Computed values

formula; system; functional; remark; result
Si-site Cu at the symmetric tilt grain boundary with (114) boundary plane and [11̄0] tilt axis in C11b WSi₂; replacing Si at the most open boundary site, coverage of one solute atom per 0.82 nm²; r2SCAN meta-GGA; not checked against measurements; segregation energy E_seg (zero: solute substituting in bulk WSi₂, negative: bound) -0.55 eV
substitutional S on W sites at the WSi₂(110)/TiN(111) interface (tetragonal WSi₂, N-terminated TiN); 1 solute per 0.71 nm², 4:9 surface unit cell match, twist angle 0.2°, TiN strain 1.2% and 0.4%; RPBE; "not checked against measurements; an idealized interface, with no sites tried inside the TiN; the solute relaxes over 1 Å off that site"; ΔE_seg for the lowest-energy segregation site, bulk WSi₂ substitutional reference (negative = attractive) -3.93 eV